| Formula | Space group | Case | Method | Remark | Highest-frequency Γ mode without LO–TO splitting [cm⁻¹] |
|---|---|---|---|---|---|
| Cr1 O6 Pb2 Re1 | Fm-3m | - | SevenNet-l3i5 (machine-learned potential) | without LO-TO splitting | 693 |
| S1 Sb2 Te2 | R3m | - | r²SCAN+rVV10 | without LO-TO splitting | 218 |
| Cl4 Hf1 | P2/c | uniaxial strain ∥ [100]: +2%, transverse dimensions constant | PBE+D3(BJ) | without LO-TO splitting | 383 |
| In1 N3 Sc2 | I4/mmm | - | DFT (LDA) | without LO-TO splitting | 583 |
| Ge1 O6 Zr2 | P-3m1 | - | MACE-MPA-0 (machine-learned potential) | without LO-TO splitting | 583 |
| L10 NiFe | - | at a pressure of 6 GPa | EAM (force field) | without LO-TO splitting | 324 |
| Al1 As1 B1 Bi1 | P3m1 | using the BAlAsSb cell parameters | DFT (LDA) | without LO-TO splitting | 513 |
| Al2 As1 Sb1 | R3m | - | PET-OMat-S (machine-learned potential) | without LO-TO splitting | 349 |
| Br6 K1 Na2 Sb1 | P4/m | - | DFT-PBE | without LO-TO splitting | 256 |
| Cs2 I9 Na1 Pb3 | P-3m1 | - | DFT-PBE | without LO-TO splitting | 120 |
| Al1 N2 Y1 | P4/mmm | - | MACE-MPA-0 (machine-learned potential) | without LO-TO splitting | 568 |
| Ge1 Si3 Ti1 V1 | C2 | - | PET-MAD-S 1.6 (machine-learned potential) | without LO-TO splitting | 436 |